Calculated properties

Sr4TaNbO9 (P3c1) by PET-OMat-S (machine-learned potential) => bulk modulus 95 GPa
K2 N2 Ti1 (P3̄m1, trigonal) by GAM => bulk modulus 42 GPa